Computed values

1. HfAg5 [P4/mmm], +1% biaxial strain in the (001) plane: HSEsol D(E) averaged from about 0.2 eV below to about 0.2 eV above EF 0.453 states/eV per atom, mean biaxial stress (tension positive) 0.956 GPa
2. chalcopyrite ZnSiP2, under uniaxial strain of -3% in the [110] direction: DFT-r2SCAN lattice constant a 5.298 Å, length of lattice vector c 10.61 Å, density ρ 3.469 g/cm^3, mean nearest-neighbor separation 2.264 Å, shortest P nearest-neighbour distance 2.240 Å, longest P–neighbour distance in the first coordination sphere 2.354 Å; vs experimental value: unstrained ZnSiP2 (I-42d): density 3.39 g/cm³ (X-ray); unstrained ZnSiP2 (chalcopyrite, I-42d): a = 5.4, c = 10.441 Å (298 K)
3. cubic MgYIr4 [F-43m, No. 216]: DFT-HSE06 D(E) averaged from about 0.2 eV below to about 0.2 eV above EF 0.697 states/eV per atom
4. tetragonal Zn5Cu3 [P4/mmm, No. 123]: DFT-PBEsol computed energy gap 0.00 eV
5. orthorhombic Mg2Cd2HgSe5 [Imm2, No. 44]: MACE-MPA-0 (machine-learned potential) E_form -0.79 eV atom⁻¹
6. monoclinic TlSeO3F [P21/m, No. 11]: DFT-r2SCAN mean clamped-ion dielectric constant 3.755, static refractive index n(0) averaged over directions 1.938
7. trigonal BaMgPd2Zn2 [P-3m1, No. 164]: DFT-r2SCAN lattice constant a 4.431 Å, length of lattice vector c 7.587 Å, density ρ 6.502 g/cm^3, mean nearest-neighbor separation 2.777 Å, shortest Pd nearest-neighbour distance 2.558 Å, longest Pd–neighbour distance in the first coordination sphere 2.868 Å
8. Rb2HgF5 [P4/mmm]: PET-MAD-S 1.6 (machine-learned potential) bulk modulus B 20 GPa
9. rhombohedral ordered GaSe0.5S0.5 [R3m, No. 160]: PBEsol+D3 E_form -0.67 eV atom⁻¹
10. trigonal AgSnGaF6 [P312, No. 149], biaxially strained by -3% in the (11-20) plane, cell otherwise fixed: DFT-r2SCAN frequency of the lowest Γ-point optical mode (negative values denote imaginary frequencies) -87.72 1/cm, mean clamped-ion dielectric constant 3.024, static refractive index n(0) averaged over directions 1.739
11. tetragonal Nb2MoZn [P4/mmm, No. 123]: DFT-PBEsol frequency of the lowest Γ-point optical mode (negative values denote imaginary frequencies) 139.6 1/cm
12. orthorhombic Ti2AgAl3 [Cmmm, No. 65]: DFT-PBEsol average volume per atom 15.8 Å³ per atom